First-principles data

With HSE12, we obtain for the point defect Ca$_\text{La}$ in La$_{2}$MgSi$_{2}$ (P4/mbm, tetragonal) (site fraction 1/12) a DOS within ~0.4 eV of E$_{F}$ of 0.277 states/eV per atom.
With r²SCAN, we obtain for a neutral Ni vacancy (site 2 of 2) in Co2Ni3Al5 (P4/mmm) (40-atom cell) a DOS within ~0.4 eV of E$_{F}$ of 0.469 states/eV per atom.
Calculations on the point defect I$_\text{Te}$ (next to 1 Sn, 1 Ti and 1 Zr) in SnTe$_{8}$TiZr$_{2}$ (P2/m, monoclinic) (site fraction 1/16) with HSE12s yield a DOS within ~0.4 eV of E$_{F}$ of 0.274 states/eV per atom.
Calculations on NbCo (Pmma) with HSE12s+SOC (remark: doubtful: the cells may be in different spin or electronic states, so their differences needn't come from the stated change) yield a DOS within ~0.4 eV of E$_{F}$ of 0.652 states/eV per atom.
With r²SCAN, we obtain for Bi$_{4}$In$_{8}$SSe$_{3}$ (C222, orthorhombic) a DOS within ~0.4 eV of E$_{F}$ of 0.299 states/eV per atom.
Calculations on MoSi$_{8}$V$_{2}$W (P2/m, monoclinic) with r²SCAN yield a DOS within ~0.4 eV of E$_{F}$ of 0.309 states/eV per atom.
Calculations on a neutral Sr vacancy in Sr2Au3ZnGa4 (P-4m2) (40-atom cell) with vdW-DF2 yield a DOS within ~0.4 eV of E$_{F}$ of 0.478 states/eV per atom.
Calculations on Ag$_{3}$Ta (P4/mmm, tetragonal) with GGA-PBEsol yield a DOS within ~0.4 eV of E$_{F}$ of 0.570 states/eV per atom.
With r²SCAN, we obtain for the point defect V$_\text{Sr}^{0}$ in PdSbSr (I4$_{1}$md, tetragonal) (30-site supercell) a DOS within ~0.4 eV of E$_{F}$ of 0.493 states/eV per atom.
Calculations on Pt$_{2}$Se$_{7}$TeTi$_{2}$ (Pm, monoclinic) with r²SCAN yield a DOS within ~0.4 eV of E$_{F}$ of 0.335 states/eV per atom.
Calculations on MgPd$_{4}$Pt (Cmmm, orthorhombic) with r²SCAN yield a DOS within ~0.4 eV of E$_{F}$ of 0.858 states/eV per atom.
Calculations on Co$_{3}$Ga$_{2}$Ge$_{2}$ (Immm, orthorhombic) with r²SCAN yield a DOS within ~0.4 eV of E$_{F}$ of 0.521 states/eV per atom, a Voigt–Reuss–Hill shear modulus of 76.01 GPa, an E$_{VRH}$ of 197.1 GPa and a ν (Hill average) of 0.296.
With r²SCAN+D3(BJ)-ATM+SOC, we obtain for C$_{5}$HfNb$_{3}$W (R3m, rhombohedral) a DOS within ~0.4 eV of E$_{F}$ of 0.314 states/eV per atom.
Calculations on Co$_{3}$Ga$_{2}$GeSn (C2/c, monoclinic) with HSE yield a DOS within ~0.4 eV of E$_{F}$ of 0.198 states/eV per atom, a spin polarisation of the electronic states near the Fermi level of -0.58 % and a highest spin magnetic moment among all atomic sites of 1.049 μB.
Calculations on the point defect Pb$_\text{In}$ in Cu3Au-type InPt$_{3}$ (25% Pb doping) with rev-vdW-DF2 yield a DOS within ~0.4 eV of E$_{F}$ of 0.625 states/eV per atom.
Calculations on the point defect Pt$_\text{Cu}$ (site 3 of 4) in Cu$_{3}$Ni (R$\bar{3}$m, rhombohedral) (16.7% Pt doping) with mBEEF yield a DOS within ~0.4 eV of E$_{F}$ of 0.715 states/eV per atom.
With MGGAC, we obtain for the point defect As$_\text{Au}$ in Au (site fraction 1/27) a DOS within ~0.4 eV of E$_{F}$ of 0.245 states/eV per atom.
Calculations on AlPd$_{4}$Sr$_{2}$Zn$_{3}$ (P$\bar{4}$m2, tetragonal) with MS-PBEl yield a DOS within ~0.4 eV of E$_{F}$ of 0.396 states/eV per atom.
Calculations on the point defect Si$_\text{Ge}$ in BaGaGe (P6$_{3}$/mmc, hexagonal) (25% Si doping) with M11-L yield a DOS within ~0.4 eV of E$_{F}$ of 0.474 states/eV per atom.
Calculations on the point defect S$_\text{P}$ (next to 3 Mo and 3 W) in MoP$_{4}$TaW$_{2}$ (P3m1, trigonal) (site fraction 1/16) with r²SCAN yield a DOS within ~0.4 eV of E$_{F}$ of 0.398 states/eV per atom.
With WC, we obtain for the point defect Sc$_\text{Mg}$ in F$_{6}$MgNaRb$_{2}$ (Fm$\bar{3}$m, cubic) (site fraction 1/4) a DOS within ~0.4 eV of E$_{F}$ of 1.277 states/eV per atom.
Calculations on the point defect Ta$_\text{Nb}$ in 1T-NbS$_{2}$ (site fraction 1/9) with rVV10 yield a DOS within ~0.4 eV of E$_{F}$ of 0.529 states/eV per atom.
With LDA, we obtain for InNi$_{3}$ (Pm$\bar{3}$m, cubic) a DOS within ~0.4 eV of E$_{F}$ of 1.267 states/eV per atom, a spin polarisation of the electronic states near the Fermi level of -24.72 % and a highest spin magnetic moment among all atomic sites of 0.219 μB.
Calculations on the point defect Hf$_\text{Sc}$ in LaNi$_{4}$Sc (F$\bar{4}$3m, cubic) (site fraction 1/4) with r²SCAN+rVV10 yield a DOS within ~0.4 eV of E$_{F}$ of 0.649 states/eV per atom.